Calculations on antipolar orthorhombic (Pbca) ZrO2 with Y on 12.5% of the cation sites and compensating vacancies on 3.12% of the O sites (stress-free, one quasi-random Zr28Y4O62 cell) with LDA (remark: not checked against measurements) yield a calculated electronic band gap (counting any defect levels) of 3.7 eV. With r²SCAN, we obtain for the polar Pca2₁ phase of ZrO₂ with 6.25 cat.% Zn and compensating vacancies on 3.12% of O sites (σ = 0, Zr₃₀Zn₂O₆₂ SQS (one configuration), homogeneous P reversal through Pbcm, O anions traversing the metal planes) (remark: the same calculation in r2SCAN+rVV10 missed its lab check; includes an atom's hop to another site; real films switch at far lower fields) a homogeneous-switching coercive field from the path's steepest slope, forward of 20.6 MV/cm and a backward intrinsic coercive field (maximum-slope estimate from the switching path) of 11.2 MV/cm.